[r²SCAN+rVV10] In₄Sb₃As in P-43m, #215, (1 0 0)-oriented surface, outermost layer a half-occupied layer of Sb, subsurface 2 In: surface energy = 0.68 J/m2
[r²SCAN with HSE06 band edges] AlVO₄ in P-1, #2, substitutional molybdenum impurity at the vanadium site, atomic position 2i: 0.48, 0.2, 0.38 (remark: further charges may be stable): unpaired electrons (charge +1) = 0.00, unpaired electrons (charge 0) = 1
[r²SCAN+rVV10] Ba4P3 in Pbam, neutral Ba vacancy, site 4g at 0.23 0.58 0, Ba-rich: formation energy = 3.49 eV
[r2SCAN] DyCrO₄ in I4₁/amd, #141 (remark: 4f levels left out): net moment without 4f moments = 1 μB per formula unit, magnetisation without 4f moments = 0.15 T, spin polarisation at Fermi level percent without 4f moments = 100
[r²SCAN+rVV10 with HSE06 band edges] tungstenite (WS₂) in P6₃/mmc, #194, substitutional nickel impurity at the tungsten site, growth conditions giving the lowest defect formation energy: formation energy with Fermi level in mid gap = 2.99 eV
[r2SCAN] NaBaPdH₃ in P6₃/mmc, #194, (0001)-oriented surface, outermost layer a half-occupied layer of Na, subsurface BaPdH₃: theoretical gap at face = 0.90 eV
[r²SCAN with HSE06 band edges] PdSeO4 in C2/c, Co on Pd's site: unpaired electrons (charge 0) = 3, unpaired electrons (charge -1) = 2, unpaired electrons (charge -2) = 1
[r2SCAN] La3BeVS7 in P63, (10-10) surface, ending in La over S, S and BeS, from the bulk band edges: ionization potential = 2.49 eV
[r²SCAN with HSE06 band edges] Ca₂LaNbO₆ in Pc, #7, lanthanum on the calcium site, Wyckoff position 2a at (0, 0.19, 0), chemical potentials most favourable to the defect (remark: further charges may be stable): formation energy with Fermi level at valence band top (charge +1) = -4.02 eV, formation energy with Fermi level at valence band top (charge 0) = 0.20 eV
[r²SCAN with HSE06 band edges] Cu2HgIn2S5 in Cm, Hg vacancy (remark: further charges may be stable): unpaired electrons (charge -1) = 1, unpaired electrons (charge -2) = 0.00
[r2SCAN] Sc2MnRh5B2 in P4/mbm, (110) surface, ending in half a plane of Mn over ScRh2: surface energy = 2.15 J/m2
[HSE06] La3Au3Bi4 in I-43d, (110) surface, ending in half a plane of Bi over LaAu, from the bulk band edges: electron affinity = 3.79 eV